Sn2CdZnSe4 (I-42m, No. 121); r2SCAN; mass per unit volume: 4.844 g/cm^3; average nearest-neighbor distance: 2.612 Å; lattice parameter a: 6.134 Å; lattice parameter c: 13.32 Å; ⟨d⟩ from the Sn site to its 4 NNs: 2.906 Å